formula  space group  system  method  remark  result  experimental value
TaFe3  Fm-3m  -  DFT-r2SCAN  -  Poisson's ratio (Hill average) 0.321; longitudinal speed of sound in a polycrystal 4.968 km/s; transverse speed of sound in a polycrystal 2.550 km/s; elastic Debye temperature 362.2 K  -
TiPo  P6₃/mmc  -  BEEF-vdW  -  density of states within about 0.2 eV of the Fermi level 0.843 states/eV per atom; mean Fermi velocity 1.884 10⁵ m/s  -
VIr4Co3  I4/mmm  -  DFT-PBEsol  -  calculated band gap 0.00 eV  -
ordered GaP₀.₈₇₅Sb₀.₁₂₅  I4̄2m  -  PBEsol+D3(BJ)  doubtful: it includes the strain energy of another functional's geometry  formation energy -0.29 eV/atom  -
HfNbCSi  R3m  -  rev-vdW-DF2  doubtful: it includes the strain energy of another functional's geometry  formation energy -0.63 eV/atom  -
Ga4NP3  P3m1  -1% uniaxial strain along [1-100]  DFT-r2SCAN  -  volume 17.9 Å³/atom  -
Cs₂Ag₂HfSe₄  C222  -  SCAN  -  calculated smallest direct gap 2.648 eV  -
NiWS4  P2/c  -  DFT-r2SCAN  -  volume 16.6 Å³/atom  -
Ba2BiAsO6  Fm-3m  -  DFT-HSE06  -  formation energy -2.00 eV/atom  -
ordered Cs₀.₇₅Rb₀.₂₅Br  Im3̄m  -  rev-vdW-DF2  -  formation energy -2.09 eV/atom  -
C₄H₁₀F₄GeS₂  P2₁/c  at 4.5 GPa  rVV10  doubtful: two programs disagree under rVV10  mean electron effective mass 3.51 m_e  -
ordered NbV₃Si₀.₅Ge₁.₅  C2  on the lattice of Hf2V6SiGe3  DFT-PBEsol  -  calculated band gap 0.00 eV  -
HfTa₂Si₂C₅  R3m  -  DFT-r2SCAN  doubtful: the average over energy may be far from the value at the Fermi level itself, and can even change the other way  density of states within about 0.2 eV of the Fermi level 0.299 states/eV per atom  -
CuSn₂  Fm3̄m  on the lattice of IrSn2  HSE12s  -  shear modulus (Hill average) 13.54 GPa; Young's modulus (Hill average) 38.63 GPa; elastic constant C11 133.6 GPa; elastic constant C12 65.31 GPa; elastic constant C44 6.45 GPa; Poisson's ratio (Hill average) 0.427  -
In  Im-3m  -  WC+SOC  -  calculated band gap 0.00 eV  In (phase not stated): band gap 0 eV (a metal, no gap)
germyl chloride (GeH₃Cl)  Cmc2₁  -  rev-vdW-DF2  doubtful: it includes the strain energy of another functional's geometry  formation energy -0.22 eV/atom  -
Pt₂ZnPb₂  P3̄m1  on the lattice of Pt2ZnGa2  HISS+SOC  -  density of states within about 0.2 eV of the Fermi level 0.184 states/eV per atom  -
Ta₄Mo₃  P6/mmm  -  DFT-r2SCAN  -  bulk modulus 226 GPa  -
BaCaCdSb₂  Cmc2₁  +3% uniaxial strain along [100]  DFT-HSE06  -  volume 33.8 Å³/atom  -
Lu₂NiIrAl₄  Amm2  +3% biaxial strain in the (010) plane  vdW-DF  -  density of states within about 0.2 eV of the Fermi level 0.504 states/eV per atom  -
SbNO  I2₁2₁2₁  -  DFT-HSE06  doubtful: two programs disagree under PBEsol  hole mass (harmonic mean over directions) 3.641 m_e  -
Rh₇Zn  Fm3̄m  -  DFT-r2SCAN  -  bulk modulus 259 GPa  -
InGeTe3  R-3  -1.5% biaxial strain in the (0001) plane  rev-vdW-DF2  -  calculated band gap 0.28 eV  -
CuCd₂ScTe₄  Aem2  -  rSCAN  -  calculated band gap 1.26 eV  -